First-principles data

[DFT (PBE)] monoclinic Y2O3 [C2/m, monoclinic]: computed E_g (direct) = 4.22 eV; vs experimental value: Y2O3 (cubic, Ia-3): band gap 5.6 eV
[r2SCAN+rVV10] Co2(SO4)(OH)4·H2O [C2/c, monoclinic]: mean atomic volume = 9 Å³/atom
[r2SCAN+D3] MgAl2O3(OH)2 [C2/m, monoclinic]: mean atomic volume = 8 Å³/atom
[r2SCANh] chalcopyrite CdSiAs2: mean atomic volume = 24 Å³/atom